Simulation summary

1. monoclinic ZnGaInO$_{4}$ (No. 10), Zn on the Ga site (Zn$_{\mathrm{Ga}}$), Ga and Zn ordered in rows, charge 0, spin 1/2, about Cs symmetry, nucleus: In with 6 O at 2.15 to 2.25 Å, 3.15 Å from the atom with the most spin: PBEsol on HSE06 geometries quadrupole coupling eQVzz/h of ¹¹⁵In 186 MHz, net spin on the atom (in its Voronoi cell) -0.001 electrons
2. bare TiN(100), reaction Ru(dmbd)(CO)3 → Ru(dmbd)(CO)2* + CO* (Ru(dmbd)(CO)3 = tricarbonyl(2,3-dimethylbutadiene)ruthenium) at a full inhibitor layer of aniline (bound by aniline → C6H6N* + ½ H2; 4.5 per nm²), 1.78 nm² cell, gas at 10 Pa: transition-state theory on rev-vdW-DF2//r2SCAN+rVV10 (remark: not checked against measurements; from a constrained structure, not a true saddle; its electronic state is in doubt; the inhibitors move aside, over an unknown barrier; with estimated vibrations) Arrhenius activation energy of the reaction from the adsorbed state (250 °C) 4.21 eV, log10 of the rate constant of the reaction from the adsorbed state in s⁻¹ (250 °C) -28.7, log10 of the reaction probability per collision (250 °C) -44.7
3. alpha-Al$_{2}$O$_{3}$, interstitial Fe atom (Fe$_{\mathrm{i}}$), charge +3, spin 1/2, about Ci symmetry, nucleus: O with 1 Fe at 1.88 Å and 4 Al at 1.91 to 2.16 Å, 1.88 Å from the atom with the most spin, mean of 2 alike: r2SCAN on HSE06 geometries (remark: in a test radical the isotropic part was over 25% off the all-electron value) isotropic ¹⁷O hyperfine coupling a -1.27 MHz, axial ¹⁷O hyperfine coupling b (A∥ = a + 2b) -5.36 MHz
4. 4H-SiC(0001), with one OH on each top Si atom, ordered monolayer of the silanetriol C12H28O3Si (O-H* + R-Si(OH)3 → O-Si(OH)2R* + H2O, R = dodecyl), coverage 3.49 molecules nm⁻², 2 per surface cell: BEEF-vdW on rev-vdW-DF2 geometries (remark: not checked against measurements; on the hexagonally stacked one of this polytype's two terraces; the silanes aren't cross-linked) reaction energy per molecule (from the uncoated surface and the gas, negative if favourable) -0.79 eV
5. column-ordered wurtzite AlN with dopants occupying complete c-axis columns (Mg on 12.5% and Zr on 12.5% of all cation sites), no applied stress or strain, modeled with an Al$_{36}$Mg$_{6}$Zr$_{6}$N$_{48}$ cell: r²SCAN longitudinal sound speed along c at open circuit 9.49 km/s
6. Br-terminated Si(001)-(2×1) except at the reaction site, reaction GeH4(g) → GeH3* + H* (dissociative adsorption) at the two atoms of one dimer (bare Si and bare Si), A = 2.36 nm² per surface cell: r2SCAN+rVV10 length of the new Ge-Si bond in the product 2.40 Å, length of the new H-Si bond in the product 1.49 Å
7. H adatom on clean β-Si$_{3}$N$_{4}$(10$\bar{1}$0), θ = 0.76 nm⁻²: RPBE-D3//r2SCAN+rVV10 (remark: not checked against measurements) adsorption energy (negative if bound) -3.78 eV, adsorption energy (against half a free H2 molecule) -1.50 eV
8. bare Ag(111) surface, ordered monolayer of the thiol C11H24S (R-SH → RS* + ½ H2, R = undecyl), coverage 3.97 molecules nm⁻², 2 per surface cell: rev-vdW-DF2 (remark: this kind of calculation missed its lab check; without the metal adatoms that real thiolates bind) monolayer thickness (from the uncoated surface's top atom to the molecules', not counting H) 11.7 Å
9. α-cristobalite SiO2(101) with 4.9 single silanols per nm², Mo atom (in C10H23MoN3; bonded to 3 N, and to O of the surface) of the adsorbed product of the step O-Mo(NtBu)2(NMe2)* + O → O-Mo(NtBu)2(NMeCH2)* + OH (earlier: Mo(NtBu)2(NMe2)2 binds at O-H and loses NMe2 as HNMe2), coverage 0.61 per nm²: PBEsol ΔSCF on r2SCAN+rVV10 geometries (remark: its lab check passed, but had no case like this; its calibration, in a metal, may not carry over; the product may have lower forms; about the mean of a spin-split line; less sure for a transition metal in a compound) core-level Mo 3d5/2 binding energy (from the vacuum level of the adsorbate-free surface, calibrated to one measured line) 235.30 eV
10. an O vacancy with added N near the interface of amorphous Al2O3 on amorphous InGaZnO4, 1.5 Å into the amorphous InGaZnO4 from interface 1: r²SCAN (remark: one site in one model; a metastable level in HSE06; the glass itself may hold the carrier; includes a wider rearrangement of the stack; the same calculation in HSE06 missed its lab check) transition level above valence band of amorphous InGaZnO4 (0/-1) 0.83 eV
11. the reaction Mo(NH2)(CO)* → Mo(CO)* + NH2* on Mo/N-terminated β-Mo2N(001): harmonic transition-state theory on rev-vdW-DF2 (remark: this method missed its lab check on barriers) log10 of the forward rate constant in s⁻¹ (200 °C) 2.3, log10 of the forward rate constant in s⁻¹ (300 °C) 4.2, log10 of the forward rate constant in s⁻¹ (400 °C) 5.5, log10 of the backward rate constant in s⁻¹ (300 °C, per site at unit coverages) 10.5
12. a-Ga$_{2}$O$_{3}$, O atom (neighbours Ga at 1.80 Å (which has 4 O), Ga at 1.85 Å (4 O); 2.67 Å from the defect) at an O vacancy (charge +1; the missing O was bonded to 3 Ga; nearest metals Ga at 1.5 Å, Ga at 1.8 Å, Ga at 2.3 Å, Ga at 3.2 Å and Ga at 3.3 Å): LAK on r2SCAN geometries (remark: not checked against measurements; a learned potential made the glass; this form is never the stable one in HSE06) isotropic ¹⁷O hyperfine coupling -42.2 MHz, principal ¹⁷O hyperfine value (smallest in size) -20.9 MHz, principal ¹⁷O hyperfine value (middle in size) -21.1 MHz, principal ¹⁷O hyperfine value (largest in size) -84.5 MHz